Computed values

Calculations on the gas-phase dissociative ionization e⁻ + YCl2(NEt2) → YCl(NEt2)⁺ (rearranged) + Cl + 2 e⁻ with PBE0-D3(BJ)//ωB97X-D3(BJ) (remark: not checked against measurements) yield a thermochemical threshold energy at 0 K of 10.78 eV. With ωB97M-V//ωB97X-D3(BJ), we obtain for the gas-phase dissociation AlCl2(iPr-amd)⁻ → AlCl(iPr-amd)⁻ + Cl (iPr-amd: N,N'-diisopropylacetamidinato) (remark: not checked against measurements; the ion is at best metastable; a dipole-bound anion wouldn't show in this basis) a dissociation energy at 0 K of 4.38 eV. Calculations on the etch step (*Si)GeCl3 + Cl(g) → *Si• + GeCl4(g) (Cl• breaking the last Ge-Si back bond, from the Ge side; once the site has reacted with 2 Cl2) on Si0.5Ge0.5(100)-(2×1) with one Cl per dimer atom (four-coordinate germanium site, initial bond distances 2.17, 2.17 and 2.17 Å to chlorine and 2.52 Å to silicon, 1.22 nm² cell) with transition-state theory on rev-vdW-DF2//r²SCAN+rVV10 (remark: r2SCAN+rVV10 missed its lab check on barriers; includes the strain of a crowded layer; one random arrangement of the alloy; semilocal DFT tends to lower or remove radicals' barriers) yield a log10 of the rate constant of crossing the barrier in s⁻¹ (from the adsorbed state, 25 °C) of 8.7, a log10 of the rate constant of crossing the barrier in s⁻¹ (from the adsorbed state, 250 °C) of 10.2 and a log10 of the rate constant of crossing the barrier in s⁻¹ (from the adsorbed state, 600 °C) of 11.1. Calculations on an additional F atom in a-Ti42C17N41 (average over simulation cells) with r2SCAN (remark: not checked against measurements; a site's energy may be too low, if the glass itself settled; a cell of the glass isn't fully settled; the settled glass's own saddles weren't calculated, which makes the barrier unsure; a most stable site has a host atom moved to another place, and a lower one may have been missed; the glass itself settled at a site, which makes this unsure; a learned potential made the glass) yield a zero-point correction to the activation energy of diffusion of -0.01 eV.